Calculations on cubic Pd₃Be₁₆Zn₅ (P4̄3m, #215) with r2SCAN yield a volumetric mass density of 5.60 g/cm³, an energy relative to competing phases of -3 meV atom⁻¹, a cohesive energy (E_coh) of 3.59 eV atom⁻¹ and an electronic DOS g(E_F) of 0.12 per eV per atom.
With r2SCAN, we obtain for tetragonal Na₃VO₄ (I4̄2m, #121) a volumetric mass density of 2.61 g/cm³, an energy relative to competing phases of 22 meV atom⁻¹ and a cohesive energy (E_coh) of 4.73 eV atom⁻¹. As measured, Na3VO4 (cubic) has a density of 2.722 g/cm³.